alpha-cristobalite SiO2 (101) surface carrying 4.9 × 10¹⁴ single silanols/cm², band of the O-H stretch of weakly hydrogen-bonded OH bonded to Si (the lower in wavenumber of 2 such; 4 modes per cell) at the reacting site after the step O-SiMe3* + BCl3 → O-BCl2* + SiMe3Cl (earlier: SiMe3(NMe2) binds at O-H and loses NMe2 as HNMe2), cell covering 1.6 square nanometres by r²SCAN+rVV10 (remark: such values missed their lab check in r2SCAN+rVV10; the product may have lower forms) -> harmonic wavenumber (intensity-weighted mean) 3745 cm-1, harmonic wavenumber with D in place of H 2728 cm-1
am-InGaZnO4, O atom (bonded to 2 In and 2 Ga; 2.93 Å from the defect) at interstitial H (charge -1; as a hydroxyl; nearest metals Ga at 2.6 Å, Ga at 2.7 Å, In at 2.9 Å, Ga at 3.0 Å and Ga at 3.4 Å) by DFT-r2SCAN (remark: not checked against measurements; a learned potential made the glass; metals trap two of the electrons, and in HSE06 such forms are almost never as stable as charge +1; includes a lasting rearrangement of the glass; without the cell's charged background, about 0.2 eV higher per unit of positive charge; with the core hole its sign may differ) -> initial-state O 1s binding-energy shift (relative to its element's mean in the defect-free film) 0.63 eV, initial-state O 1s binding-energy shift (relative to the same atom without the defect) 0.03 eV
amorphous In-Ga-Zn oxide (In:Ga:Zn = 4:1:1), In atom (bonded to 6 O; 3.26 Å from the defect) at interstitial H (charge -1; as a hydroxyl; nearest metals Zn at 2.4 Å, In at 2.6 Å, In at 2.7 Å, In at 3.0 Å and In at 3.3 Å) by HSE06 on r²SCAN geometries (remark: such values missed their lab check, which had only other elements; a learned potential made the glass; metals trap two of the electrons, and in HSE06 such forms are almost never as stable as charge +1; includes a lasting rearrangement of the glass) -> quadrupole coupling C_Q of ¹¹⁵In -242 MHz
wurtzite AlN (P63mc), Ga on Al's site next to a vacancy of N, charge +2, spin 1/2, about Cs symmetry, nucleus: Al with 3 N at 1.83 to 1.84 Å, 3.39 Å from the atom with the most spin, mean of 2 alike by PBEsol on HSE06 geometries (remark: the isotropic part lacks core polarization) -> isotropic ²⁷Al hyperfine coupling a 50.9 MHz, axial ²⁷Al hyperfine coupling b (A∥ = a + 2b) 10.6 MHz
dimerized Si0.5Ge0.5(100)-(2×1) with all dimer atoms singly capped by chlorine, etch step (*Si)SiCl3 + *Ge-Cl → *Si-*Ge + SiCl4(g), where the two that stay were already bonded before the step (SiCl4 leaving, with a neighbour's Cl; once the site has reacted with 2 HCl), at the Si initially coordinated to three Cl (2.04, 2.04, 2.04 Å) and one Si (2.38 Å), cleavage of its 2.38 Å bond, 1.22 nm² surface cell by transition-state theory on HSE06-D3(BJ)//r²SCAN+rVV10 (remark: r2SCAN+rVV10 missed its lab check on barriers; includes the strain of a crowded layer; one random arrangement of the alloy) -> log10 of the rate constant of crossing the barrier in s⁻¹ (25 °C) -10.7, log10 of the rate constant of crossing the barrier in s⁻¹ (250 °C) -0.4, log10 of the rate constant of crossing the barrier in s⁻¹ (600 °C) 5.1
corundum (Al2O3), Ga–vacancy complex (GaAl–VO), total magnetic moment 0 μB for q = +2 and 1 μB for q = +1, metastable configuration at q = +2 by HISS (remark: one charge is never the lowest (negative U); such values missed their lab check) -> emission width at 0 K (electron capture at charge +2) 0.69 eV, emission width at 0 K (hole capture at charge +1) 0.70 eV
reaction 1/2 [RuCl2(CO)3]2(g) + 2/3 AlH3(N(CH3)3)(g) → Ru(s) + 2/3 AlCl3(g) + 2/3 N(CH3)3(g) + 3 CO(g) + H2(g) by RPBE//rev-vdW-DF2 (remark: this method missed its lab check, putting depositions too far uphill) -> electronic reaction energy 0.58 eV, reaction free energy with each gas at 1 bar (200 °C) -2.50 eV, reaction free energy with each gas at 1 bar (300 °C) -3.08 eV, reaction free energy with each gas at 1 bar (400 °C) -3.66 eV
hexagonal GeO2, Y replacing Ge (YGe), charge +1, spin 1, about C1 symmetry, nucleus: Y with 7 O at 2.01 to 2.87 Å, part of the defect, 3.27 Å from the atom with the most spin by DFT-HSE06 (remark: a lower, rearranged state exists; the ground state is unsure) -> net spin on the atom (in its Voronoi cell) -0.008 electrons, net s spin on the atom (in its PAW sphere) -0.001 electrons, net p spin on the atom (in its PAW sphere) -0.004 electrons, net d spin on the atom (in its PAW sphere) -0.009 electrons
gas-phase dissociation SiF2(OSiMe3) → SiF(OSiMe3) + F by CCSD(T)//ωB97X-D3(BJ) (remark: not checked against measurements) -> bond dissociation energy at 0 K 4.58 eV
rock salt Al0.67Sc0.33N with Mg on 4.17% of the cation sites and Ti on 4.17% of the cation sites, stress-free, one quasi-random Al28Sc16Ti2Mg2N48 cell by DFT-r2SCAN (remark: the same calculation in r2SCAN+rVV10 missed its lab check) -> energy relative to the wurtzite phase 105.3 meV per formula unit
Si52N56H16 model of Si-rich a-SiN:H with 13% hydrogen content, reaction Si-N + HCl → Si-Cl + H-N of one molecule with one Si-N bond, one Si–N bond (1.76 Å) chosen for a low-lying TS, with 3 N and 1 Si around the attacked Si and 3 Si around the leaving N, whose other bonds lie at 106° and 117° to it by transition-state theory on r²SCAN+rVV10 (remark: not checked against measurements; the glass is a bond-switching model; the highest of 2 saddles; the attacked bond doesn't fully break; no tunnelling or back reaction) -> log10 of the prefactor in s⁻¹ (including the zero-point term, 25 °C) 13.2, log10 of the rate constant in s⁻¹ (once the molecule is beside the bond, 400 °C) 10.7, log10 of the rate per bond in s⁻¹ (in equilibrium with the gas at 1 bar, 400 °C) 6.7, log10 of the prefactor in s⁻¹ (including the zero-point term, 400 °C) 12.6, log10 of the rate constant in s⁻¹ (once the molecule is beside the bond, 900 °C) 11.4, log10 of the rate per bond in s⁻¹ (in equilibrium with the gas at 1 bar, 900 °C) 6.3
cubic Y2O3, Si–vacancy complex (SiY–VY), Y site (6 × O, 2.25–2.33 Å), q = -2 by DFT-r2SCAN (remark: such values missed their lab check) -> initial-state O 1s binding-energy shift from the perfect crystal (one atom 3.4 Å from the defect's centre) -0.95 eV, initial-state O 1s binding-energy shift from the perfect crystal (one atom 3.6 Å from the defect's centre) 0.33 eV, initial-state O 1s binding-energy shift from the perfect crystal (one atom 3.8 Å from the defect's centre) -0.96 eV, initial-state O 1s binding-energy shift from the perfect crystal (one atom 4.3 Å from the defect's centre) -1.27 eV, initial-state O 1s binding-energy shift from the perfect crystal (one atom 4.6 Å from the defect's centre) -1.12 eV
(110)-oriented rutile TiO2 whose chlorinated surface holds 2.6 terminal and 2.6 bridging Cl ligands per square nanometre, etch step *TiCl + HF(g) → *TiCl-F + H (on 1 O) (HF splitting its H-F bond), simulation cell with a 1.15 nm² cross-section parallel to the surface by r²SCAN+rVV10 (remark: not checked against measurements; includes the strain of a crowded layer; other bonds change too; sensitive to the slab's thickness; the product isn't quite the equation's) -> reaction energy (from the separated reactants to the product) -1.27 eV
monoclinic HfO2 (P21/c), Ta–N complex (Ta_Hf–N_i), charge -3, spin 1/2, about C1 symmetry, nucleus: Ta with 6 O at 1.98 to 2.33 Å and 1 N at 2.10 Å, part of the defect and with the most spin by r²SCAN on HSE06 geometries (remark: transition-metal guests' couplings missed their lab check; the orbital term is left out, and may be large; the isotropic part lacks core polarization; in a test radical the isotropic part was over 25% off the all-electron value) -> axial ¹⁸¹Ta hyperfine coupling b (A∥ = a + 2b) 43.9 MHz
amorphous indium zinc oxide with an atomic In:Zn ratio of 2:1, O atom (bonded to 3 In and 1 Zn; 2.87 Å from the defect) at interstitial H (charge +1; as a hydroxyl; nearest metals Zn at 2.4 Å, Zn at 2.5 Å, Zn at 2.5 Å, In at 2.8 Å and Zn at 2.9 Å) by LAK on r²SCAN geometries (remark: such values missed their lab check; a learned potential made the glass) -> quadrupole coupling C_Q of ¹⁷O -1.77 MHz
the reaction HCOOH* → COOH* + H* on Mo(110) precovered with 1.8 CH2CHCHCH2 per nm², 1.12 nm² cell by rev-vdW-DF2 (remark: this method missed its lab check on clean surfaces' barriers; the layer has a lower arrangement that the search missed; the barrier may be too high, as the path starts above the reactants' lowest state; any barrier to entering the layer is left out) -> energy of the transition state relative to the gas-phase reactant -1.30 eV